First-principles data

Al(CH3CH(CH2)CH3)(EtCp) adsorbed on Al-terminated NiAl(100) | rev-vdW-DF2 (remark: an adsorbate's ring lies on the surface, and has nearly left its metal; some starts fell apart, so it may be short-lived) | shortest bond from adsorbate Al to surface Al: 2.70 Å | shortest bond from adsorbate C to surface Al: 2.02 Å | longest Al-C bond length within the adsorbate: 2.03 Å | longest C-C bond length within the adsorbate: 1.57 Å
Al(C2H5)F2 on the Al-terminated (110) surface of D0₂₃ ZrAl3 | rev-vdW-DF2 | shortest bond from adsorbate Al to surface Al: 2.84 Å | shortest bond from adsorbate Al to surface Zr: 2.95 Å | shortest bond from adsorbate F to surface Al: 1.88 Å | Al-C bond length within the adsorbate: 1.97 Å | C-C bond length within the adsorbate: 1.53 Å | longest Al-F bond length within the adsorbate: 1.87 Å